PBEsol gives CeCo3B2 (P6/mmm) a formation energy per atom of -0.54 eV per atom.